Simulation summary

With LDA (CP2K, on a learned potential's structure, f shell: True, mesh ang: 40, transmission mesh ang: 200), we obtain for a (10-12) grain boundary in Ru with its tight atom taken out a RA product of 0.46 fΩ m².